DFT results

We ran harmonic transition-state theory on r²SCAN+rVV10//rev-vdW-DF2 on the CH3C(CH2)N(a) → CH3CCH2(a) + N(a) step on an ε-TaN(10-11) slab terminated by N (remark: the same calculation in rev-vdW-DF2 missed its lab check on barriers) and found that its 200 °C forward rate constant, log10(k/s⁻¹) is -5.1, its 300 °C forward rate constant, log10(k/s⁻¹) is -1.9, its 400 °C forward rate constant, log10(k/s⁻¹) is 0.4 and its log10 of the reverse rate constant in s⁻¹ at 300 °C, per site at unit coverages is -4.1.
When CH3Cl(ad) → CH3(ad) + Cl(ad) on β-Mo2N(001) (Mo/N-terminated) is calculated with harmonic transition-state theory on RPBE//rev-vdW-DF2, the 200 °C forward rate constant, log10(k/s⁻¹) is 10.0, the 300 °C forward rate constant, log10(k/s⁻¹) is 10.7, the 400 °C forward rate constant, log10(k/s⁻¹) is 11.2, the log10 of the reverse rate constant in s⁻¹ at 300 °C, per site at unit coverages is -2.8 and the log10 of the reaction probability per gas-surface collision at 300 °C is -3.8.
When O–H bond scission in adsorbed OH on Mo(110) with an O precoverage of 8.0 × 10^14 cm⁻² (surface cell area 1.12 nm²) is calculated with harmonic transition-state theory on RPBE//rev-vdW-DF2 (remark: the layer rearranges into a higher form than its reference, and a lower one may exist), the 200 °C forward rate constant, log10(k/s⁻¹) is 1.9, the 300 °C forward rate constant, log10(k/s⁻¹) is 3.9, the 400 °C forward rate constant, log10(k/s⁻¹) is 5.3 and the log10 of the reverse rate constant in s⁻¹ at 300 °C, per site at unit coverages is -1.6.
When the surface reaction CHCHO_ads → C2H2_ads + O_ads on single-crystal Rh(211) is calculated with harmonic transition-state theory on optB88-vdW//rev-vdW-DF2 (remark: the same calculation in rev-vdW-DF2 missed its lab check on barriers), the 200 °C forward rate constant, log10(k/s⁻¹) is 5.0, the 300 °C forward rate constant, log10(k/s⁻¹) is 6.3, the 400 °C forward rate constant, log10(k/s⁻¹) is 7.2 and the log10 of the reverse rate constant in s⁻¹ at 300 °C, per site at unit coverages is 2.3.
When Ir(CH2CHCH2)2* dissociation to Ir(CH2CHCH2)(CH2CHCH)* + H* on the IrAl(110) surface exposing both Al and Ir is calculated with harmonic transition-state theory on r²SCAN+rVV10//rev-vdW-DF2 (remark: the same calculation in rev-vdW-DF2 missed its lab check on barriers; a bond is so stretched that an adsorbate may be little more than its pieces), the 200 °C forward rate constant, log10(k/s⁻¹) is 13.0, the 300 °C forward rate constant, log10(k/s⁻¹) is 13.0 and the 400 °C forward rate constant, log10(k/s⁻¹) is 12.9.
When the reaction step from Al(CH3)3* and RuCl4* to Al(CH3)3Cl* and RuCl3* on the Ru(0001) facet is calculated with harmonic transition-state theory on r²SCAN+rVV10//rev-vdW-DF2 (remark: the same calculation in rev-vdW-DF2 missed its lab check on barriers; only an estimate, as no saddle converged), the base-10 logarithm of the per-site forward rate constant in s⁻¹ at 200 °C and unit coverages is 10.7, the base-10 logarithm of the per-site forward rate constant in s⁻¹ at 300 °C and unit coverages is 11.1 and the base-10 logarithm of the per-site forward rate constant in s⁻¹ at 400 °C and unit coverages is 11.4.
We ran harmonic transition-state theory on rev-vdW-DF2 on the reaction SiH2Cl2* → SiHCl2* + H* on W(110) (remark: this method missed its lab check on barriers; it probably has a faster way to split) and found that its 200 °C forward rate constant, log10(k/s⁻¹) is 12.9, its 300 °C forward rate constant, log10(k/s⁻¹) is 13.0, its 400 °C forward rate constant, log10(k/s⁻¹) is 13.0, its log10 of the reverse rate constant in s⁻¹ at 300 °C, per site at unit coverages is 10.7 and its log10 of the reaction probability per gas-surface collision at 300 °C is 0.0.
When the reaction MoBr4* + H* → MoBr3* + HBr* on Si-terminated Mo3Si(110) is calculated with harmonic transition-state theory on rev-vdW-DF2 (remark: this method missed its lab check on barriers; probably too high; only an estimate, as no saddle converged), the base-10 logarithm of the per-site forward rate constant in s⁻¹ at 200 °C and unit coverages is 2.4, the base-10 logarithm of the per-site forward rate constant in s⁻¹ at 300 °C and unit coverages is 4.7, the base-10 logarithm of the per-site forward rate constant in s⁻¹ at 400 °C and unit coverages is 6.3 and the log10 of the reverse rate constant in s⁻¹ at 300 °C, per site at unit coverages is 6.6.
When the reaction Ir(MeCp)(chd)* + O* → Ir(cyclo[C(CH2)CHCHCHCH])(chd)* + OH* on Ir(111) precovered with 7.4 O per nm² (1.61 nm² cell, chd: 1,3-cyclohexadiene) is calculated with harmonic transition-state theory on rev-vdW-DF2 (remark: this method missed its lab check on clean surfaces' barriers; an adsorbed state may be short-lived; may be too fast, as any rise to the separated fragments isn't counted), the base-10 logarithm of the per-site forward rate constant in s⁻¹ at 200 °C and unit coverages is 2.7, the base-10 logarithm of the per-site forward rate constant in s⁻¹ at 300 °C and unit coverages is 4.6 and the base-10 logarithm of the per-site forward rate constant in s⁻¹ at 400 °C and unit coverages is 5.9.
We ran harmonic transition-state theory on RPBE//rev-vdW-DF2 on the surface reaction H2O_ads + Cl_ads → HCl_ads + OH_ads on Al-terminated RuAl(100) (remark: a lower minimum lies just before the saddle) and found that its base-10 logarithm of the per-site forward rate constant in s⁻¹ at 200 °C and unit coverages is 4.0, its base-10 logarithm of the per-site forward rate constant in s⁻¹ at 300 °C and unit coverages is 5.6 and its base-10 logarithm of the per-site forward rate constant in s⁻¹ at 400 °C and unit coverages is 6.7.
We ran harmonic transition-state theory on optB88-vdW//rev-vdW-DF2 on the reaction dmap* → CH3N(CH3)CHCH(CH3)O* + H* on Ni/Si-terminated NiSi(111) (dmap: 1-dimethylamino-2-propoxide) (remark: the same calculation in rev-vdW-DF2 missed its lab check on barriers) and found that its 200 °C forward rate constant, log10(k/s⁻¹) is -1.0, its 300 °C forward rate constant, log10(k/s⁻¹) is 1.4, its 400 °C forward rate constant, log10(k/s⁻¹) is 3.1 and its log10 of the reverse rate constant in s⁻¹ at 300 °C, per site at unit coverages is -1.6.
We ran harmonic transition-state theory on RPBE//rev-vdW-DF2 on *Si2H6 + *I → *SiH3SiH2 + *HI on MoSi2(10-11) (hexagonal, Si-terminated) (remark: the surface itself rearranges) and found that its base-10 logarithm of the per-site forward rate constant in s⁻¹ at 200 °C and unit coverages is -4.7, its base-10 logarithm of the per-site forward rate constant in s⁻¹ at 300 °C and unit coverages is -1.8 and its base-10 logarithm of the per-site forward rate constant in s⁻¹ at 400 °C and unit coverages is 0.2.
We ran harmonic transition-state theory on RPBE//rev-vdW-DF2 on the conversion of adsorbed H2O and adsorbed fluorine into adsorbed HF and adsorbed OH on Cu(111) (remark: a lower minimum lies just before the saddle) and found that its base-10 logarithm of the per-site forward rate constant in s⁻¹ at 200 °C and unit coverages is 11.0, its base-10 logarithm of the per-site forward rate constant in s⁻¹ at 300 °C and unit coverages is 11.3 and its base-10 logarithm of the per-site forward rate constant in s⁻¹ at 400 °C and unit coverages is 11.5.
We ran harmonic transition-state theory on r²SCAN+rVV10//rev-vdW-DF2 on the reaction Al(CH3CH(CH2)CH3)3Cl* + TiCl3* → Al(CH3CH(CH2)CH3)2Cl* + Ti(CH3CH(CH2)CH3)Cl3* on Al-terminated γ-TiAl(110) (remark: the same calculation in rev-vdW-DF2 missed its lab check on barriers; the energy of spin polarization is rev-vdW-DF2's; the slab's lower magnetic state isn't used) and found that its base-10 logarithm of the per-site forward rate constant in s⁻¹ at 200 °C and unit coverages is 5.6, its base-10 logarithm of the per-site forward rate constant in s⁻¹ at 300 °C and unit coverages is 6.8 and its base-10 logarithm of the per-site forward rate constant in s⁻¹ at 400 °C and unit coverages is 7.6.
We ran harmonic transition-state theory on RPBE//rev-vdW-DF2 on the reaction Al(C2H5)3Cl* + RhCl2* → Al(C2H5)2Cl* + Rh(C2H5)Cl2* on the Al/Rh-terminated RhAl(110) surface (remark: the saddle is only one stage's, and another may be higher; DFT didn't follow the whole path) and found that its base-10 logarithm of the per-site forward rate constant in s⁻¹ at 200 °C and unit coverages is 3.7, its base-10 logarithm of the per-site forward rate constant in s⁻¹ at 300 °C and unit coverages is 5.4, its base-10 logarithm of the per-site forward rate constant in s⁻¹ at 400 °C and unit coverages is 6.6 and its log10 of the reverse rate constant in s⁻¹ at 300 °C, per site at unit coverages is 1.1.
We ran harmonic transition-state theory on r²SCAN+rVV10//rev-vdW-DF2 on cyclo[C(CH2CH3)CH2CH2CH2CH2](ads) → cyclo[C(CH2CH3)CH2CH2CH2CH](ads) + H(ads) over Si-terminated CoSi2 (111) (remark: the same calculation in rev-vdW-DF2 missed its lab check on barriers) and found that its 200 °C forward rate constant, log10(k/s⁻¹) is 3.8, its 300 °C forward rate constant, log10(k/s⁻¹) is 5.5, its 400 °C forward rate constant, log10(k/s⁻¹) is 6.8 and its log10 of the reverse rate constant in s⁻¹ at 300 °C, per site at unit coverages is 5.7.
When the conversion of adsorbed CoCl2 and adsorbed zinc into adsorbed CoCl and adsorbed ZnCl on Co(0001) is calculated with harmonic transition-state theory on optB88-vdW//rev-vdW-DF2 (remark: the same calculation in rev-vdW-DF2 missed its lab check on barriers; the saddle is only one stage's, and another may be higher; DFT didn't follow the whole path; the saddle is mainly another motion than the bond's breaking), the base-10 logarithm of the per-site forward rate constant in s⁻¹ at 200 °C and unit coverages is 8.8, the base-10 logarithm of the per-site forward rate constant in s⁻¹ at 300 °C and unit coverages is 9.5, the base-10 logarithm of the per-site forward rate constant in s⁻¹ at 400 °C and unit coverages is 10.0 and the log10 of the reverse rate constant in s⁻¹ at 300 °C, per site at unit coverages is 11.5.
When Ti(NH2)I* dissociation to Ti(NH)I* + H* on the TiN(100) surface exposing both N and Ti is calculated with harmonic transition-state theory on RPBE//rev-vdW-DF2 (remark: the barrier may be too low, as DFT didn't follow the whole path), the 200 °C forward rate constant, log10(k/s⁻¹) is 5.5, the 300 °C forward rate constant, log10(k/s⁻¹) is 6.8, the 400 °C forward rate constant, log10(k/s⁻¹) is 7.7 and the log10 of the reverse rate constant in s⁻¹ at 300 °C, per site at unit coverages is 10.0.
We ran harmonic transition-state theory on r²SCAN+rVV10//rev-vdW-DF2 on the reaction COH* → OH* + C* on Si-terminated C54-TiSi2(111) (remark: the same calculation in rev-vdW-DF2 missed its lab check on barriers) and found that its 200 °C forward rate constant, log10(k/s⁻¹) is 9.7, its 300 °C forward rate constant, log10(k/s⁻¹) is 10.2 and its 400 °C forward rate constant, log10(k/s⁻¹) is 10.6.
When the elementary step Ta(CH3)Cl2* + * → Ta(CH3)Cl* + Cl* on Al3Ta(110) with Al termination is calculated with harmonic transition-state theory on r²SCAN+rVV10//rev-vdW-DF2 (remark: the same calculation in rev-vdW-DF2 missed its lab check on barriers), the 200 °C forward rate constant, log10(k/s⁻¹) is 7.2, the 300 °C forward rate constant, log10(k/s⁻¹) is 8.3, the 400 °C forward rate constant, log10(k/s⁻¹) is 9.0 and the log10 of the reverse rate constant in s⁻¹ at 300 °C, per site at unit coverages is 10.0.
When the reaction W((CH3)3CN)2(N(CH3)2)* → W((CH3)3CN)(N(CH3)2)* + (CH3)3CN* on Si-terminated tetragonal WSi2(112) is calculated with harmonic transition-state theory on optB88-vdW//rev-vdW-DF2 (remark: the same calculation in rev-vdW-DF2 missed its lab check on barriers), the 200 °C forward rate constant, log10(k/s⁻¹) is 2.1, the 300 °C forward rate constant, log10(k/s⁻¹) is 4.1, the 400 °C forward rate constant, log10(k/s⁻¹) is 5.6 and the log10 of the reverse rate constant in s⁻¹ at 300 °C, per site at unit coverages is -1.8.
When Al(CH2CHCH2)I* dissociation to Al(CH2CHCH2)* + I* on the CoAl(110) surface exposing both Al and Co is calculated with harmonic transition-state theory on RPBE//rev-vdW-DF2, the 200 °C forward rate constant, log10(k/s⁻¹) is 11.0, the 300 °C forward rate constant, log10(k/s⁻¹) is 11.2, the 400 °C forward rate constant, log10(k/s⁻¹) is 11.3 and the log10 of the reverse rate constant in s⁻¹ at 300 °C, per site at unit coverages is 7.9.
We ran harmonic transition-state theory on optB88-vdW//rev-vdW-DF2 on CHCHCHCHC* dissociation into CHCHCHC* and CH* on the Al/Ni-terminated NiAl(110) surface (remark: the same calculation in rev-vdW-DF2 missed its lab check on barriers) and found that its 200 °C forward rate constant, log10(k/s⁻¹) is -3.4, its 300 °C forward rate constant, log10(k/s⁻¹) is -0.6, its 400 °C forward rate constant, log10(k/s⁻¹) is 1.4 and its log10 of the reverse rate constant in s⁻¹ at 300 °C, per site at unit coverages is 2.9.
We ran harmonic transition-state theory on optB88-vdW//rev-vdW-DF2 on the elementary step TiI2* + * → TiI* + I* on Al3Ti(110) with Al termination (remark: the same calculation in rev-vdW-DF2 missed its lab check on barriers; the program warned about an electronic state) and found that its 200 °C forward rate constant, log10(k/s⁻¹) is 5.3, its 300 °C forward rate constant, log10(k/s⁻¹) is 6.5, its 400 °C forward rate constant, log10(k/s⁻¹) is 7.3 and its log10 of the reverse rate constant in s⁻¹ at 300 °C, per site at unit coverages is 11.4.
We ran harmonic transition-state theory on optB88-vdW//rev-vdW-DF2 on the reaction Sc(MeCp)2* → Sc(MeCp)* + (MeCp)* on Al/Sc-terminated Al3Sc(111) (remark: the same calculation in rev-vdW-DF2 missed its lab check on barriers; DFT didn't follow the whole path) and found that its 200 °C forward rate constant, log10(k/s⁻¹) is 7.5, its 300 °C forward rate constant, log10(k/s⁻¹) is 8.5, its 400 °C forward rate constant, log10(k/s⁻¹) is 9.2 and its log10 of the reverse rate constant in s⁻¹ at 300 °C, per site at unit coverages is 7.4.
When the reaction CNH2* → CNH* + H* on Si-terminated NiSi2(111) is calculated with harmonic transition-state theory on optB88-vdW//rev-vdW-DF2 (remark: the same calculation in rev-vdW-DF2 missed its lab check on barriers), the 200 °C forward rate constant, log10(k/s⁻¹) is 5.0, the 300 °C forward rate constant, log10(k/s⁻¹) is 6.4, the 400 °C forward rate constant, log10(k/s⁻¹) is 7.3 and the log10 of the reverse rate constant in s⁻¹ at 300 °C, per site at unit coverages is 4.0.
When the elementary step SiFCH3* → CH3* + SiF* on Si-terminated PtSi(011) (b < a < c setting) is calculated with harmonic transition-state theory on rev-vdW-DF2 (remark: this method missed its lab check on barriers), the 200 °C forward rate constant, log10(k/s⁻¹) is 1.3, the 300 °C forward rate constant, log10(k/s⁻¹) is 3.2, the 400 °C forward rate constant, log10(k/s⁻¹) is 4.6 and the log10 of the reverse rate constant in s⁻¹ at 300 °C, per site at unit coverages is -1.2.
When the reaction SiHCl2* → SiHCl* + Cl* on Si-terminated TiSi(210) (axes b < c < a) is calculated with harmonic transition-state theory on r²SCAN+rVV10//rev-vdW-DF2 (remark: the same calculation in rev-vdW-DF2 missed its lab check on barriers), the 200 °C forward rate constant, log10(k/s⁻¹) is 10.9, the 300 °C forward rate constant, log10(k/s⁻¹) is 11.2, the 400 °C forward rate constant, log10(k/s⁻¹) is 11.5 and the log10 of the reverse rate constant in s⁻¹ at 300 °C, per site at unit coverages is 10.4.
When the reaction NbBr5* + SiI3* → NbBr4* + SiBrI3* on the Si-terminated NbSi2(10-12) surface is calculated with harmonic transition-state theory on r²SCAN+rVV10//rev-vdW-DF2 (remark: the same calculation in rev-vdW-DF2 missed its lab check on barriers; further bonds break past the saddle), the base-10 logarithm of the per-site forward rate constant in s⁻¹ at 200 °C and unit coverages is 1.3, the base-10 logarithm of the per-site forward rate constant in s⁻¹ at 300 °C and unit coverages is 3.3, the base-10 logarithm of the per-site forward rate constant in s⁻¹ at 400 °C and unit coverages is 4.7 and the log10 of the reverse rate constant in s⁻¹ at 300 °C, per site at unit coverages is 7.0.